DFT results

According to PBEsol, the band of the antisymmetric La-O stretch of O bonded to three La (one mode per cell) on fluorinated hexagonal La2O3(0001), with 15.0 F per nm² (1.2 nm² cell) (remark: not checked against measurements; one of several forms of this termination) has an infrared band strength per cell for out-of-plane polarisation of 47 km/mol. According to ωB97M-V/SMD//B3LYP-D4, H2PO4⁻-mediated Si–N bond breaking in the Si(NHSiH3)2(NH2)-NHSiH3 cluster model of silicon nitride in water (3 further explicit waters, etchant at 1 mol/L, associative path) (remark: this method missed its lab check; ωB97M-V's Si-N barriers are far below those from measured etch rates) has a ΔE‡_elec(gas) contribution to ΔG‡ (25 °C) of -65.2 kJ mol⁻¹, a continuum solvation contribution to the Gibbs energy of activation at 25 °C of 24.6 kJ mol⁻¹, a ΔZPE‡ at 25 °C of 18.4 kJ mol⁻¹, a thermal contribution to the activation enthalpy (excluding zero-point energy) at 25 °C of -3.1 kJ mol⁻¹ and a contribution of the entropy of activation to ΔG‡ at 25 °C (−TΔS‡) of 62.3 kJ mol⁻¹. At the optB88-vdW//rev-vdW-DF2 level, SiH2I2* dissociation into SiH2I* and I* on the Si-terminated (112) surface of tetragonal WSi2 with 12.9 preadsorbed O atoms per nm² (1.24 nm² cell) (remark: not checked against measurements; the surface itself rearranges; it may split as it lands; may include a further rebuilding of the surface) shows a surface reaction energy ΔE, each adsorbate in its own cell of -0.23 eV. At the PBEsol level, the manganese–vacancy pair in fcc nickel (in the lowest form on its migration path) (remark: a rival form or path lies close; the same calculation in RPBE missed its lab check) shows a lowest eigenvalue of the elastic dipole tensor (positive for lattice expansion) of -3.9 eV, an intermediate eigenvalue of the elastic dipole tensor (positive for lattice expansion) of -2.7 eV and a maximum eigenvalue of the elastic dipole tensor Pij (positive = expansive) of -2.0 eV. According to r²SCAN on HSE06 geometries, a niobium-for-hafnium substitution complexed with a tin-for-hafnium substitution in m-hafnia (charge -2, spin 1/2, about C1 symmetry, nucleus: O with 1 Hf at 2.01 Å, 1 Nb at 2.02 Å and 1 Sn at 2.25 Å, 2.02 Å from the atom with the most spin) has a ¹⁷O quadrupolar coupling constant CQ of 1.82 MHz and a spin density integrated over the atom's Voronoi cell of 0.040 electrons. According to HSE06 ΔSCF on r²SCAN geometries, a Ga atom (neighbours O at 1.84, 1.85 and 1.97 Å; H at 1.56 Å; nearest metal Zn at 3.06 Å; 1.56 Å from the defect) at interstitial H (charge -1; as H on metal; nearest metals Ga at 1.6 Å, Ga at 2.0 Å, Ga at 2.5 Å, Ga at 3.1 Å and Zn at 3.4 Å) in a-Ga-Zn-O (cation ratio Ga:Zn = 2:1) (remark: not checked against measurements; a learned potential made the glass; usually not the lowest form at this charge; without the cell's charged background, about 0.2 eV higher per unit of positive charge) has a Ga 2p binding energy relative to the average for gallium in the defect-free film of 0.23 eV. According to RPBE on rescaled rev-vdW-DF2 geometries, substitutional Hf on one Si site 5.3 Å below the Si-terminated ZrSi2(021) surface (axes c < a < b) (remark: the same calculation in rev-vdW-DF2 missed its lab check on pure metals) has an E_f(Hf_Si) with respect to solid Hf and Si of 2.17 eV. At the LDA level, SrTiO3 in the perovskite structure with 6 Nd and 6 Al substituting for Sr and Ti, respectively, per 8 f.u. (one quasi-random cell, stress-free, space group Amm2, pseudocubic axes a ≤ b ≤ c) (remark: not checked against measurements) shows a unit-cell dimension a of 3.738 Å, a b lattice parameter of 3.759 Å, a lattice constant c of 3.759 Å, a V_cell/Z of 52.83 Å^3, a mean bridging-anion bond angle between neighbouring octahedra of 164.3 deg and a max. cell-angle deviation from 90° of 0.5 deg.